Calculated properties

Q: What does DFT-r2SCAN give for trigonal Cs3As5O9 [No. 157]?
A: The density of states effective mass for electrons is 0.68 mₑ, the effective DOS Nc (T = 300 K) is 1.4e+19 cm⁻³, the energy of the next conduction band above the lowest one is 0.82 eV, the effective hole mass is 4.0 mₑ, the DOS effective mass m*_DOS (holes) is 6.9 mₑ and the valence band effective density of states Nv at 300 K is 4.5e+20 cm⁻³.